DFT results

Task: estimate the PBEsol result for a neutral Y vacancy defect (VY) in hexagonal ZnCuAgY<sub>3</sub>Mg<sub>3</sub> (P-6, hexagonal) (27-atom cell).
Answer: electronic DOS in a window of about ±0.4 eV centered on the Fermi energy 0.839 states/eV per atom

Q: What does r2SCAN give for monoclinic SnAgSiSe<sub>4</sub> (C2, monoclinic)?
A: The electronic DOS in a window of about ±0.4 eV centered on the Fermi energy is 0.360 states/eV per atom.

Task: estimate the r2SCAN result for a neutral Se vacancy defect (VSe) in rhombohedral BiSc<sub>2</sub>Se (R3m, rhombohedral) (28-atom cell).
Answer: electronic DOS in a window of about ±0.4 eV centered on the Fermi energy 0.599 states/eV per atom

Task: estimate the PBEsol result for a neutral Hf vacancy defect (VHf) in trigonal ZrHfCS (P-3m1, trigonal) (32-atom cell).
Answer: electronic DOS in a window of about ±0.4 eV centered on the Fermi energy 0.256 states/eV per atom

Q: What does vdW-DF2 give for AlTa<sub>4</sub>C<sub>3</sub> MAX phase?
A: The electronic DOS in a window of about ±0.4 eV centered on the Fermi energy is 0.344 states/eV per atom.

Task: estimate the vdW-DF-cx result for Pt substituting for Ir (PtIr) (site 1 of 2) in tetragonal Al<sub>2</sub>CuIr<sub>2</sub>MnZr<sub>2</sub> (P-4m2, tetragonal) (1 in 8).
Answer: electronic DOS in a window of about ±0.4 eV centered on the Fermi energy 0.489 states/eV per atom

Task: estimate the r2SCAN result for a neutral Ni vacancy defect (VNi) (site 2 of 4) in tetragonal Zn<sub>2</sub>Ni<sub>9</sub>Sb (P4/mmm, tetragonal) (48-atom cell).
Answer: electronic DOS in a window of about ±0.4 eV centered on the Fermi energy 0.778 states/eV per atom, spin polarization near E<sub>F</sub> -47.12 %, net spin magnetization integrated over the cell 11.35 Bohr magnetons and largest local spin magnetic moment μ<sub>spin</sub> 0.582 Bohr magnetons

Task: estimate the GAM result for Ta substituting for Mo (next to 5 S and 1 Se) in Mo2V2S7Se (P1) (1 in 4).
Answer: electronic DOS in a window of about ±0.4 eV centered on the Fermi energy 0.556 states/eV per atom, spin polarization near E<sub>F</sub> -7.90 %, net spin magnetization integrated over the cell 2.106 Bohr magnetons and largest local spin magnetic moment μ<sub>spin</sub> 0.625 Bohr magnetons

Task: estimate the LDA result for Ba2GaBi5 (I4mm).
Answer: electronic DOS in a window of about ±0.4 eV centered on the Fermi energy 0.512 states/eV per atom

Q: What does PBEsol give for rhombohedral Fe<sub>2</sub>Ce<sub>5</sub>B<sub>6</sub> (R-3m, rhombohedral)?
A: The electronic DOS in a window of about ±0.4 eV centered on the Fermi energy is 1.093 states/eV per atom.

Task: estimate the HSE12 result for Ga substituting for Sn (site 2 of 2) in CaPd12Sn3 (P4/mmm) (1 in 6).
Answer: electronic DOS in a window of about ±0.4 eV centered on the Fermi energy 0.268 states/eV per atom

Q: What does rVV10 give for monoclinic ZnSnSeTe (Cm, monoclinic)?
A: The electronic DOS in a window of about ±0.4 eV centered on the Fermi energy is 0.074 states/eV per atom.

Task: estimate the r2SCAN result for La substituting for Y (LaY) in orthorhombic TaYN<sub>2</sub> (Pnma, orthorhombic) (1 in 8).
Answer: electronic DOS in a window of about ±0.4 eV centered on the Fermi energy 0.204 states/eV per atom

Task: estimate the MS-B86bl result for hexagonal NbC<sub>2</sub> (P6<sub>3</sub>/mmc, hexagonal).
Answer: electronic DOS in a window of about ±0.4 eV centered on the Fermi energy 0.357 states/eV per atom

Q: What does r2SCAN give for Cd substituting for Ca in Ca2Pd6As3 (P31m) (1 in 6)?
A: The electronic DOS in a window of about ±0.4 eV centered on the Fermi energy is 0.319 states/eV per atom.

Q: What does r2SCAN give for orthorhombic Ag<sub>6</sub>CaSr (Pmm2, orthorhombic)?
A: The electronic DOS in a window of about ±0.4 eV centered on the Fermi energy is 0.374 states/eV per atom.